Simulation summary

crystal  space group  system  theory  G₀W₀ mean hole effective mass m_h* [m_e]  expt.
SiC (silicon carbide)  P63  start: r²SCAN, carriers: holes  G0W0@r²SCAN, with spin-orbit coupling where it matters, averaged at 300 K, over all directions  0.64  SiC (phase not stated): hole mass = 1 m_e